Simulation summary

Calculations on Fe4Pt3CuNi (Cm, #8) with BEEF-vdW yield a near-Fermi-level density of states (DOS, window half-width ≈ 0.4 eV) of 0.773 states/eV per atom, a spin polarization near the Fermi level of -49.82 % and a maximum local spin moment of 2.822 Bohr magnetons. With DFT-PBEsol, we obtain for N replacing S (N_{S}) (next to 1 Hf and 2 V) in a sheet of Hf2VS4Te2 (1/12 substitution) a near-Fermi-level density of states (DOS, window half-width ≈ 0.4 eV) of 0.394 states/eV per atom, a spin polarization near the Fermi level of 52.63 %, a net magnetic moment of the simulation cell (spin only) of 3.452 Bohr magnetons and a maximum local spin moment of 1.272 Bohr magnetons. Calculations on a neutral Y vacancy (site 1 of 2) in CaY3Si8 (P-4m2) (24-atom cell) with BEEF-vdW yield a near-Fermi-level density of states (DOS, window half-width ≈ 0.4 eV) of 0.326 states/eV per atom. With HISS+SOC, we obtain for HfTi5N5 (C2/m, #12) a near-Fermi-level density of states (DOS, window half-width ≈ 0.4 eV) of 0.306 states/eV per atom. Calculations on vanadium replacing Ta (site 1 of 3) in Ta5In (C2/m, #12) (1/20 substitution) with r²SCAN+SOC yield a near-Fermi-level density of states (DOS, window half-width ≈ 0.4 eV) of 0.844 states/eV per atom. Calculations on DyNi2P2 (I4/mmm, #139) with DFT-r2SCAN yield a near-Fermi-level density of states (DOS, window half-width ≈ 0.4 eV) of 0.824 states/eV per atom, a spin polarization near the Fermi level of -58.93 % and a maximum local spin moment of 4.822 Bohr magnetons. Calculations on Ni replacing Ge (Ni_{Ge}) in WGe2 (tungsten digermanide) (I4/mmm, #139) (dopant: Ni, 5.56%) with DFT-r2SCAN yield a near-Fermi-level density of states (DOS, window half-width ≈ 0.4 eV) of 0.345 states/eV per atom. With MS0, we obtain for CaLaPdCu (Pm, #6) a near-Fermi-level density of states (DOS, window half-width ≈ 0.4 eV) of 0.640 states/eV per atom. With DFT (LDA), we obtain for V2Se3 (C2/m) a near-Fermi-level density of states (DOS, window half-width ≈ 0.4 eV) of 0.542 states/eV per atom. With r²SCAN+SOC, we obtain for Zn substituting for Au (next to 6 Au and 6 Cu) in Au7Cu2 (P-31m) (1 in 21) a near-Fermi-level density of states (DOS, window half-width ≈ 0.4 eV) of 0.291 states/eV per atom. Calculations on Sb replacing Sn (Sb_{Sn}) in TiSnPt2Se8 (P3m1, #156) (1/4 substitution) with rVV10 yield a near-Fermi-level density of states (DOS, window half-width ≈ 0.4 eV) of 0.338 states/eV per atom. Calculations on a neutral Ar interstitial defect (Ar_{i}) in Sc3NiAl5 (P31m, #157) (27-atom supercell) with AM05 yield a near-Fermi-level density of states (DOS, window half-width ≈ 0.4 eV) of 0.413 states/eV per atom. With DFT-PBEsol, we obtain for Br substituting for S in Y6PtTe3S2 (C2/m) (1 in 8) a near-Fermi-level density of states (DOS, window half-width ≈ 0.4 eV) of 0.476 states/eV per atom. With HISS, we obtain for Bi substituting for Hf (next to 3 N) in Hf3Zr3CN3 (Cm) (1 in 9) a near-Fermi-level density of states (DOS, window half-width ≈ 0.4 eV) of 0.251 states/eV per atom. Calculations on α-ThSi2-type calcium disilicide with DFT-PBEsol yield a near-Fermi-level density of states (DOS, window half-width ≈ 0.4 eV) of 0.280 states/eV per atom. Calculations on Sn replacing Al (Sn_{Al}) (site 2 of 3) in La2Au3GaAl4 (P-4m2, #115) (dopant: Sn, 25%) with DFT-r2SCAN yield a near-Fermi-level density of states (DOS, window half-width ≈ 0.4 eV) of 0.337 states/eV per atom. Calculations on Mg replacing Pt (Mg_{Pt}) in L12 MnPt3 (1/24 substitution) with DFT-PBEsol yield a near-Fermi-level density of states (DOS, window half-width ≈ 0.4 eV) of 0.798 states/eV per atom, a spin polarization near the Fermi level of 41.02 %, a net magnetic moment of the simulation cell (spin only) of 33.11 Bohr magnetons and a maximum local spin moment of 3.761 Bohr magnetons. Calculations on Sc substituting for Ti (next to 2 Co, 4 Cu and 8 Ti) in Ti2CoCu (P4mm) (1 in 16) with DFT-r2SCAN yield a near-Fermi-level density of states (DOS, window half-width ≈ 0.4 eV) of 0.804 states/eV per atom, a spin polarization near the Fermi level of -25.73 %, a net magnetic moment of the simulation cell (spin only) of 10.26 Bohr magnetons and a maximum local spin moment of 1.564 Bohr magnetons. With SOGGA11, we obtain for a neutral Ge-on-Ga antisite (Ge_{Ga}) (site 3 of 3) in Sr2ZnGa4Ge3 (P-4m2, #115) (30-atom supercell) a near-Fermi-level density of states (DOS, window half-width ≈ 0.4 eV) of 0.280 states/eV per atom. Calculations on a neutral Pt-site vacancy (V_{Pt}) (next to 3 Pt) in Ba2Pt3Ga (Pmm2, #25) (24-atom supercell) with DFT-HSE06 yield a near-Fermi-level density of states (DOS, window half-width ≈ 0.4 eV) of 0.355 states/eV per atom. Calculations on Ga replacing Sn (Ga_{Sn}) in Pt2SnSi2 (P63/mmc, #194) (1/8 substitution) with DFT-PBEsol yield a near-Fermi-level density of states (DOS, window half-width ≈ 0.4 eV) of 0.301 states/eV per atom. With DFT-r2SCAN, we obtain for W2TiMoTe8 (Pmm2, #25) a near-Fermi-level density of states (DOS, window half-width ≈ 0.4 eV) of 0.415 states/eV per atom. Calculations on N substituting for O (site 6 of 7) in K3Na3Nb8P5O35 (R32) (1 in 35) with DFT-PBEsol yield a near-Fermi-level density of states (DOS, window half-width ≈ 0.4 eV) of 0.000 states/eV per atom. Calculations on MgSc2Sn (P4/mmm) with r²SCAN+D3(BJ) yield a near-Fermi-level density of states (DOS, window half-width ≈ 0.4 eV) of 0.892 states/eV per atom. With DFT-r2SCAN, we obtain for a neutral Zr-on-Sn antisite (Zr_{Sn}) (site 3 of 5) in ScZr4Ni5Sn5 (R3m, #160) (45-atom supercell) (remark: doubtful: the average over energy may be far from the value at the Fermi level itself, and can even change the other way) a near-Fermi-level density of states (DOS, window half-width ≈ 0.4 eV) of 0.399 states/eV per atom. Calculations on a neutral Pt-site vacancy (V_{Pt}) (site 1 of 4) in ordered PtGe0.5Si0.5 (Pmc21, #26) (32-atom supercell) with DFT-HSE06 yield a near-Fermi-level density of states (DOS, window half-width ≈ 0.4 eV) of 0.212 states/eV per atom. Calculations on ScIn3C2S2 (R-3m, #166) with DFT-r2SCAN yield a near-Fermi-level density of states (DOS, window half-width ≈ 0.4 eV) of 0.213 states/eV per atom and a formation energy referenced to the R-3m phases of Sc2CS and In2CS of 21.69 meV per atom. With DFT-HSE06, we obtain for a neutral N-site vacancy (V_{N}) (4-fold site) in SrHf2N3 (Immm, #71) (30-atom supercell) a near-Fermi-level density of states (DOS, window half-width ≈ 0.4 eV) of 0.232 states/eV per atom. Calculations on TaRh2Ni (I4/mmm, #139) with DFT-PBEsol yield a near-Fermi-level density of states (DOS, window half-width ≈ 0.4 eV) of 1.003 states/eV per atom. With DFT-HSE06, we obtain for Se replacing S (Se_{S}) (next to 4 Ni) in CoNi5S8 (F-43m, #216) (dopant: Se, 12.5%) a near-Fermi-level density of states (DOS, window half-width ≈ 0.4 eV) of 0.309 states/eV per atom. Calculations on A15 Ti3Au with rSCAN yield a near-Fermi-level density of states (DOS, window half-width ≈ 0.4 eV) of 1.006 states/eV per atom. Calculations on NiAu6Cu5 (Immm, #71) with DFT-HSE06 yield a near-Fermi-level density of states (DOS, window half-width ≈ 0.4 eV) of 0.268 states/eV per atom.